compound & symmetry & functional & result \\
\hline
lanthanum rhodium silicide La2Rh3Si & R-3m & DFT-r2SCAN & 3p orbital population per Si atom (occupied states) 2.8; normalized first moment of the occupied Si 3p projected density of states about E_F -3.51 eV \\
lanthanum rhodium fluoride LaRhF6 & Fm-3m & DFT-r2SCAN & electric field gradient V_zz at La 0.00 ×10²¹ V/m²; electric field gradient V_zz at Rh 0.00 ×10²¹ V/m²; electric field gradient V_zz at F 14.7 ×10²¹ V/m²; EFG asymmetry parameter η at the F site 0.00 \\
barium nickel sulfide BaNi2S3 & Cmcm & DFT-r2SCAN & mean Bader charge on barium atoms 1.54 e; mean Bader charge on nickel atoms 0.58 e; mean Bader charge on sulfur atoms -0.90 e \\
BaAlSn2 intermetallic & Cmcm & DFT-r2SCAN & shortest Al–Sn distance 2.70 angstrom; shortest Ba–Sn distance 3.71 angstrom \\
Ag3ZnAl4 intermetallic & Immm & DFT-r2SCAN & electric field gradient V_zz at Zn 8.34 ×10²¹ V/m²; EFG asymmetry parameter η at the Zn site 0.65; magnitude of e²qQ/h at the Zn site 24.6 MHz; position of the highest-frequency peak in the zinc NQR spectrum 6.89 MHz; electric field gradient V_zz at Al -1.03 ×10²¹ V/m²; EFG asymmetry parameter η at the Al site 0.31 \\
Nb2CBi2 & R-3m & r2SCAN+rVV10 & density 9.83 g/cm3 \\
In4PbBi3 intermetallic & I4/mcm & r2SCAN+rVV10 & bulk modulus 46 GPa \\
Zr8Al intermetallic & I4/mmm & DFT-r2SCAN & average volume of zirconium atoms by Bader partitioning 22.0 Å^3; average volume of aluminum atoms by Bader partitioning 24.9 Å^3 \\